Computed values

| Crystal | Symmetry | Method | Result |
|---|---|---|---|
| Ti5ZnAl3 | P63/mcm | r²SCAN | shear modulus 84.6 GPa; Young's modulus 204 GPa; Poisson ratio 0.21; density 4.40 g/cm³; hydrostatic bulk modulus 117 GPa; universal anisotropy index 0.16 |
| SrV2O6 (strontium metavanadate) | No. 162 | r²SCAN | distance to the next valence band 0.00 eV |